Computed values

We ran PBEsol (partly with r2SCAN force constants) + T-matrix and Boltzmann transport on Mo on C's site in 4H-SiC in P63mc (4H polytype, hexagonal (h) C site, neutral, Mo relaxed off the site, like an interstitial beside a vacancy, 1e20 defects/cm³, 300 K, relaxation-time approximation) (remark: the same calculation in r2SCAN missed its lab check; from a small supercell, whose images affect the defect strongly) and found that its cut-off frequency below which phonon modes account for 50% of the lattice heat conduction is 2.1 THz and its MFP at the 50% point of the phonon thermal conductivity accumulation function is 1600 nm.

We ran HSE06 on C on Si's site next to interstitial H in diamond cubic Si in Fd-3m (in its lowest form at each charge) and found that its ε(+1/0) − E_VBM at ΔV/V = -1.5% (hydrostatic) is 0.221 eV, its ε(+1/0) − E_VBM at ΔV/V = +1.5% (hydrostatic) is 0.229 eV, its (+1/0) transition level above the valence band maximum under -2% biaxial (001) in-plane strain, for the lowest-energy orientation is 0.128 eV, its (+1/0) transition level above the valence band maximum under +2% biaxial (001) in-plane strain, for the lowest-energy orientation is 0.068 eV, its ε(+1/0) − E_VBM for the lowest-energy orientation under [110] uniaxial stress at -1% strain is 0.135 eV and its ε(+1/0) − E_VBM for the lowest-energy orientation under [110] uniaxial stress at +1% strain is 0.175 eV.

We ran r2SCAN on Cu_Ru substitutional defect at the coincidence-site interface of RuAl(110) and TiN(111) with N termination of TiN (one solute atom per 1.64 nm², matched at 13:21 surface cells, rotated by 11.3°, TiN strained by 1.7% and -1.2%) (remark: not checked against measurements; an idealized interface, with no sites tried inside the TiN) and found that its min E_seg vs. substitutional solute in bulk RuAl (E_seg < 0: segregation favored) is -0.46 eV.

We ran transition-state theory on optB88-vdW//r2SCAN+rVV10 on bis(tert-butylimido)bis(dimethylamido)molybdenum adsorbed on AlN(0001), with NH2 on three in four of the top Al atoms and NH3 on the rest (1.00 nm² cell, gas at 10 Pa) (remark: not checked against measurements; crowded by its periodic images; the polar slab has an unscreened field) and found that its log10(θ) at adsorption-desorption equilibrium for the intact molecule, 250 °C, reactions ignored is -3.4.

When L10 TiAl(111) with one adsorbed N atom per cell (111 Å² surface cell) is calculated with r2SCAN + Boltzmann transport (remark: this method missed its lab check on pure metals), the fraction of drift momentum lost in surface scattering, 1 - p (0 if specular) is 0.880, the thickness-normalized surface resistivity contribution, Δρ·t per surface, thick film, current-direction average is 16.05 μΩ cm nm, the thickness-normalized surface resistivity contribution, Δρ·t per surface, thick film, [1-10] current direction is 12.48 μΩ cm nm, the thickness-normalized surface resistivity contribution, Δρ·t per surface, thick film, [11-2] current direction is 19.62 μΩ cm nm, the defect cross-section for diffuse scattering is 6.0 Å² and the resistivity-thickness product increment from surface defects, per unit areal density (1 nm⁻²), referenced to the clean surface is 1.09 μΩ cm nm.

We ran HSE06 ΔSCF on an O atom (bonded to 2 Hf at 2.13 to 2.20 Å and 2 Zr at 2.13 to 2.27 Å; 5.3 Å into the orthorhombic Hf0.5Zr0.5O2 from the interface) in a stack of o-Hf0.5Zr0.5O2(100) on a-SiO2 (remark: atoms' shifts narrowly missed their lab check; one small model of the interface; the alloy is an ordered stand-in) and found that its ΔEB(O 1s) relative to the average in the orthorhombic Hf0.5Zr0.5O2 interior is 0.29 eV.

We ran CCSD(T)//ωB97X-D3(BJ) on dissociative electron ionisation of an isolated WF2Cl molecule giving neutral WFCl, F⁺ and 2 outgoing electrons (remark: not checked against measurements; a ground state's spin is unsure) and found that its thermodynamic threshold energy at 0 K is 22.78 eV.

We ran HISS on a hole-induced peroxide defect (self-trapped holes, net charge +2) in amorphous In-Ga-Zn oxide of atomic ratio In:Ga:Zn = 2:3:1 (on atoms within a few Å of an O site at the top of the valence band, originally bonded to Ga at 1.90 Å, Zn at 1.96 Å, In at 2.09 Å) (remark: a learned potential made the glass; not checked against measurements, and a related check on crystals missed; a single hole may be bound too weakly; one site in one model) and found that its correlation energy U is -0.43 eV.

When (100) cleavage of scandium trialuminide (Al3Sc) in Pm-3m (L12 structure, cut between atomic planes 2.04 Å apart, with Al and Sc outermost on one side and Al on the other) is calculated with r2SCAN (remark: not checked against measurements), the work of cleavage into two relaxed (1×1) surfaces is 2.89 J m⁻², the unrelaxed cleavage energy (total for both faces) is 2.92 J m⁻², the peak tensile stress in unrelaxed cleavage is 21.7 GPa, the opening δ at σ_max is 0.67 Å and the ideal work of separation per severed bond (no relaxation) is 0.38 eV.

We ran r2SCAN on ordinary Al–O bond in the vicinity of the interface of amorphous Al2O3 on amorphous InGaZnO4 (0.3 Å into the amorphous InGaZnO4 from interface 1, total charge 0, reaction: among the atoms of Al-O + HF, a step that breaks In-O, In-O, In-O, In-O, In-O, O-Al and O-H and forms In-F, In-O, In-O, In-O, In-O, O-Al and O-H) (remark: one path at one site in one model; may include a change elsewhere in the stack; not checked against measurements) and found that its EIS relative to neutral site + HF(g) is -0.88 eV and its EFS relative to neutral site + HF(g) is -0.65 eV.

We ran HSE06 on N on O's site in amorphous In-Ga-Zn oxide (In:Ga:Zn = 2:2:1) (at an O site originally bonded to Ga at 1.93 Å, In at 2.09 Å, Zn at 2.15 Å, In at 2.15 Å) (remark: a learned potential made the glass; not checked against measurements, and a related check on crystals missed; a single hole may be bound too weakly; one site in one model) and found that its correlation energy U is 0.08 eV.

When the reaction ZnCl* + F* + SiCl4(g) → ZnCl2* + SiFCl3(g) at a top Zn atom (originally bonded to 4 F and 1 O) on fluorinated (10-10) facet of wurtzite-phase ZnO carrying 11.9 F per square nanometre (1.34 nm² cell) is calculated with RPBE//r2SCAN+rVV10 (remark: not checked against measurements; a state may be metastable; the surface is metastable, as it has a lower form), the reaction energy of the ligand's uptake is -0.76 eV.

We ran rev-vdW-DF2 on an adlayer of CH2CHCH2 on Ni-terminated δ-Ni2Si(100) (axes b < a < c) (1.05 nm² cell) and found that its work function of the adsorbate-covered surface at 1.0 per nm² is 4.55 eV, its mean Bader partial charge summed over each adsorbate, at 1.0 adsorbates per square nanometer is -0.18 e, its work function of the adsorbate-covered surface at 1.9 per nm² is 4.36 eV, its mean Bader partial charge summed over each adsorbate, at 1.9 adsorbates per square nanometer is -0.22 e, its work function of the adsorbate-covered surface at 2.9 per nm² is 4.24 eV and its mean Bader partial charge summed over each adsorbate, at 2.9 adsorbates per square nanometer is -0.25 e.

We ran HISS on Tc on Hf's site in m-HfO2 (net spin 2 μB at charge -1 and 1 μB at charge -2) (remark: the host also self-traps holes; such values missed their lab check) and found that its spectral width of the emission at T = 0 K (h⁺ capture, initial q = -2) is 0.56 eV.

When gaseous NbCl (name: niobium monochloride) is calculated with binary-encounter-Bethe (BEB) theory on Hartree-Fock orbitals with an ωB97M-V threshold (remark: not checked against measurements; Hartree-Fock's electronic state may differ from DFT's), the electron-impact total ionization cross section (TICS) at 50 eV is 9.06 Å², the electron-impact total ionization cross section (TICS) at 70 eV is 9.12 Å², the electron-impact total ionization cross section (TICS) at 100 eV is 8.58 Å², the electron-impact total ionization cross section (TICS) at 200 eV is 6.54 Å², the electron-impact total ionization cross section (TICS) at 500 eV is 3.74 Å² and the electron-impact total ionization cross section (TICS) at 1000 eV is 2.24 Å².

We ran HSE06 on r2SCAN geometries on a Ga atom (neighbours O at 1.87, 1.88, 1.91, 1.91 and 2.09 Å; nearest metal Ga at 2.86 Å; 4.74 Å from the defect) at an O vacancy holding one H (charge 0; as H on metal; the missing O was bonded to 3 Ga; nearest metals Ga at 1.9 Å, Ga at 1.9 Å, Ga at 2.0 Å, Ga at 3.1 Å and Ga at 3.6 Å) in amorphous In-Ga oxide (In:Ga = 1:5) (remark: a learned potential made the glass; this form is never the stable one in HSE06) and found that its l = 0 component of the spin population in the atom's PAW augmentation sphere is 0.004 electrons, its p-orbital spin population in the atom's PAW sphere is 0.001 electrons and its d spin density integrated over the atom's PAW sphere is 0.001 electrons.